formula & space group & method & result \\
\hline
CaC$_{6}$ & R-3m, no. 166 & DFT (r2SCAN) & maximum phonon energy 190 meV \\
Na$_{4}$WO$_{5}$ & P-1, no. 2 & DFT (r2SCAN) & highest LO frequency of the IR-active modes 796 cm-1 \\